Computed values

| Crystal | Space group | System | Theory | Remark | (+/0) charge transition level above the VBM [eV] | Pressure coefficient of the (+1/0) transition level relative to the valence band maximum [meV/GPa] | Pressure coefficient of the depth of the (+1/0) charge transition level below the conduction band edge [meV/GPa] |
|---|---|---|---|---|---|---|---|
| cubic Y2O3 | Ia-3 | point defect O_i, charge-state-specific ground-state geometry | r²SCAN | not checked against measurements | 0.09 | -8 | 35 |